Simulation summary

With rev-vdW-DF2, we obtain for surface-bound Mo[N(CH$_{3}$)$_{2}$]2 on Mo$_{3}$Si(110) with silicon termination a q$_{Bader}$(ads) of -0.74 e, a ΔΦ$_{ads}$ at an area of 1.35 nm² per adsorbate of -1.06 eV and a highest unscaled harmonic adsorbate frequency ω$_{max}$ of 3001 cm-1.
With rev-vdW-DF2//r²SCAN+rVV10, we obtain for the removal of one surface atom as SiF4(g) on 4H-SiC(0001), with one H on each top Si atom, after replacing 6.1 H per nm² by F (0.98 nm² cell) (remark: not checked against measurements; an upper bound; on the hexagonally stacked one of this polytype's two terraces) an energy cost of removal at the easiest site found, with any ligands abstracted from the surface of 8.97 eV.